First-principles data

crystal & space group & case & theory & remark & result & experiment \\
\hline
BeMg$_2$CdTe$_4$ & Cm & - & PET-OMAD-S (machine-learned potential) & - & isotropic aggregate V$_S$ 1.798 km/s; elastic Debye temperature θ$_D$ 192.4 K & - \\
CsBeAs & P6$_3$/mmc & - & HSE & - & effective mass of electrons 0.33 mₑ & - \\
MoGeAs & P3$_2$12 & - & r²SCAN & - & density ρ 8.615 g cm⁻³; mean distance to the closest neighbouring atom 2.702 Å; cell parameter a 4.835 Å; lattice constant c 6.955 Å; average As-site bond length (10 nearest neighbors) 2.757 Å & - \\
HgO$_2$ & Pa-3 & - & PET-MAD-S 1.6 (machine-learned potential) & - & lowest optical phonon frequency at Γ (imaginary shown as negative) 45.85 1/cm & - \\
KBC & P-6m2 & - & HSE & - & calculated VBM–CBM gap 0.68 eV & - \\
TiSi & Cmcm & - & SOGGA & - & E$_f$ -0.91 eV atom⁻¹ & TiSi (Pnma): formation enthalpy = -39.2 kcal/mol (298 K) \\
6H-SiC & P6$_3$mc & pressurized to 5 GPa & HSE & - & calculated minimum direct band gap 4.159 eV & SiC (3C, F-43m) at ambient pressure: smallest direct gap = 6.0 eV (298 K) \\
KGaGeS$_4$ & I-4 & - & PET-OMAD-S+D3(BJ) (machine-learned potential) & - & volume 23.8 Å3/atom & - \\
MgYAlGe$_2$ & P3m1 & - & PET-OMat-S (machine-learned potential) & without LO-TO splitting & maximum zone-center phonon frequency (no LO-TO splitting) 286 1/cm & - \\
MgY$_2$Au & P4/mmm & - & HSE & - & bulk modulus K 60 GPa & - \\
rock-salt AgCl & Fm-3m & - & HSEsol & - & calculated VBM–CBM gap 2.20 eV & band gap = 3.33 eV \\
Ta$_2$O$_5$ & Pmmn & - & HSE06+BSE & - & E$_b$^exc of the direct-exciton ground state 0.593 eV; n$_{BSE}$(589 nm) 2.277 & Ta2O5 (phase not stated): refractive index = 2.28 (at 400 nm) \\